GaAs, S migration by the interstitial mechanism, zinc-blende, charge 0 by CCSD(T) embedded in RPA+ (remark: The region's orbitals weren't clearly set apart from the rest in both structures, so the two regions may not be alike) -> migration barrier (in all three dimensions) 0.84 eV
InGaAs2 [P-4m2], Br migration by the interstitial mechanism, ordered zinc-blende, charge -1 by HSE06 hybrid DFT -> migration barrier (within the (0 0 1) plane) 0.97 eV